{"formula": "UCoNi", "sg": "Cmcm", "xc": "DFT-r2SCAN", "shear modulus of elasticity [GPa]": 49, "modulus of elasticity in tension [GPa]": 131}
{"formula": "titanium manganese cobalt antimonide TiMnCo2Sb2", "sg": "P-4m2, no. 115", "xc": "DFT-PBE", "site magnetic moment (max.) [μ_B]": 3.33, "magnetisation μ_0M [T]": 0.35, "magnitude of the spin polarisation P at the Fermi energy [%]": 100, "lowest energy among non-FM spin configurations, referenced to FM [meV per magnetic atom]": 8}
{"formula": "lithium copper selenide Li4Cu2Se3", "sg": "P-3m1, no. 164", "xc": "r2SCANh", "atomic volume [Å³ per atom]": 16.9}
{"formula": "orthorhombic dicalcium stannide", "xc": "DFT-r2SCAN", "atomic volume [Å³ per atom]": 31.9}
{"formula": "hafnium zirconium germanide Hf3Zr2Ge3", "sg": "P6_3/mcm, no. 193", "xc": "DFT-r2SCAN", "calculated band gap [eV]": 0.00}
{"formula": "Ni2TiIrO6", "sg": "R3", "xc": "DFT-r2SCAN", "atomic volume [Å³ per atom]": 10.1}
{"formula": "yttrium tungsten molybdenum nitride Y2WMoN6", "sg": "Pc, no. 7", "case": "start: r²SCAN", "xc": "G0W0@r2SCAN", "G0W0-corrected r2SCAN minimum direct band gap [eV]": 2.11, "offset of the smallest direct gap above the band gap in G0W0 starting from r2SCAN [eV]": 0.08}
{"formula": "CaBeC2O6", "sg": "C2, no. 5", "xc": "DFT-HSE06", "calculated band gap [eV]": 7.12}
{"formula": "trilithium vanadate (Li3VO4)", "sg": "I-42m, no. 121", "xc": "DFT-PBEsol", "heat of formation [eV atom⁻¹]": -2.39}
{"formula": "Nd3Tl4 intermetallic", "sg": "R-3, no. 148", "xc": "DFT-PBE", "volumetric mass density [g cm⁻³]": 10.02, "signed distance to the hull of all other phases (positive above) [meV atom⁻¹]": 3, "Fermi-level density of states [per eV per atom]": 0.72}
{"formula": "nickel molybdenum telluride NiMo3Te4", "sg": "P-1, no. 2", "xc": "DFT-PBE", "volumetric mass density [g cm⁻³]": 7.66, "signed distance to the hull of all other phases (positive above) [meV atom⁻¹]": 13, "cohesion energy [eV atom⁻¹]": 4.39, "Fermi-level density of states [per eV per atom]": 0.53}
{"formula": "TiMoOs2", "sg": "Fm-3m", "xc": "DFT-r2SCAN", "magnetic moment per atom [Bohr magnetons per atom]": 0.00}
{"formula": "sodium nickel aluminum oxide NaNi2AlO6", "sg": "Cm, no. 8", "case": "ISPIN = 1", "xc": "r2SCAN+rVV10", "atomic volume [Å³ per atom]": 10.0}
{"formula": "As2O2S", "sg": "Pmn2_1, no. 31", "xc": "rev-vdW-DF2", "calculated band gap [eV]": 2.52}
{"formula": "BaSF", "sg": "Cmce", "xc": "r2SCAN+rVV10", "magnetic moment per atom [Bohr magnetons per atom]": 0.00}
{"formula": "lead mercury tungsten oxide Pb2HgWO6", "sg": "C2, no. 5", "xc": "DFT-r2SCAN", "magnetic moment per atom [Bohr magnetons per atom]": 0.00}
{"formula": "cesium strontium gallium fluoride CsSrGaF6", "sg": "F-43m, no. 216", "xc": "DFT-PBE", "heat of formation [eV atom⁻¹]": -3.10}
{"formula": "titanium vanadium oxide TiVO4", "sg": "I4_1md, no. 109", "xc": "DFT-PBE", "site magnetic moment (max.) [μ_B]": 0.75, "magnetisation μ_0M [T]": 0.19, "magnitude of the spin polarisation P at the Fermi energy [%]": 100, "lowest energy among non-FM spin configurations, referenced to FM [meV per magnetic atom]": 42}
{"formula": "cobalt ruthenium bromide CoRuBr6", "sg": "C2, no. 5", "case": "double counting: fixed, kelvin: 600", "xc": "PBEsol+DMFT at 600 K with a fixed double counting", "magnetic-ion contribution to the states at the poorer edge of the DMFT gap (0 if there is no gap or a wide band sets it) [%]": 0.0}
{"formula": "LaTeI", "sg": "Pnma, no. 62", "case": "ISPIN = 1", "xc": "r2SCAN+rVV10", "volumetric mass density [g cm⁻³]": 6.20, "cohesion energy [eV atom⁻¹]": 4.49}
{"formula": "ThPd2Ga intermetallic", "sg": "Pnma, no. 62", "xc": "DFT-r2SCAN", "heat of formation [eV atom⁻¹]": -0.88}
{"formula": "PdAg2Br3Cl3", "sg": "P31m, no. 157", "xc": "DFT-r2SCAN", "volumetric mass density [g cm⁻³]": 5.18, "signed distance to the hull of all other phases (positive above) [meV atom⁻¹]": 27, "cohesion energy [eV atom⁻¹]": 2.45}
{"formula": "Sc3Tl2", "sg": "Immm", "xc": "DFT-r2SCAN", "remark": "the magnetic order is undecided", "magnetic moment per atom [Bohr magnetons per atom]": 0.00}
{"formula": "strontium hydride fluoride (SrHF)", "sg": "P4/nmm, no. 129", "xc": "DFT-r2SCAN", "volumetric mass density [g cm⁻³]": 3.74, "cohesion energy [eV atom⁻¹]": 4.07}
{"formula": "Cs2PaUO6", "sg": "Fm-3m", "xc": "r2SCAN+U", "heat of formation [eV atom⁻¹]": -3.23}
{"formula": "CrB-type YbSi", "xc": "PBEsol with Hubbard-I f levels", "calculated Hubbard-I band gap, where it vanishes or is determined by a 4f level [eV]": 0.0}
{"formula": "strontium manganese hydride SrMn2H6", "sg": "I4_1md, no. 109", "xc": "DFT-r2SCAN", "site magnetic moment (max.) [μ_B]": 2.97, "magnetisation μ_0M [T]": 0.92, "magnitude of the spin polarisation P at the Fermi energy [%]": 50, "lowest energy among non-FM spin configurations, referenced to FM [meV per magnetic atom]": 50}
{"formula": "Ca3PCl3", "sg": "Pm-3m", "xc": "an optimally tuned hybrid", "calculated band gap [eV]": 3.58}
{"formula": "sodium zinc phosphide NaZnP", "sg": "P-6m2, no. 187", "xc": "DFT-HSE06", "heat of formation [eV atom⁻¹]": -0.46}
{"formula": "RbLu2OF5", "sg": "P3m1", "xc": "DFT-r2SCAN", "heat of formation [eV atom⁻¹]": -3.93}
{"formula": "Fe2W2O9", "sg": "I4/m", "xc": "r2SCAN+U", "volumetric mass density [g cm⁻³]": 3.61, "signed distance to the hull of all other phases (positive above) [meV atom⁻¹]": 101}
{"formula": "potassium lithium yttrium antimonide K2LiYSb2", "sg": "P-4m2, no. 115", "xc": "DFT-r2SCAN", "volumetric mass density [g cm⁻³]": 3.37, "signed distance to the hull of all other phases (positive above) [meV atom⁻¹]": -20, "cohesion energy [eV atom⁻¹]": 2.99}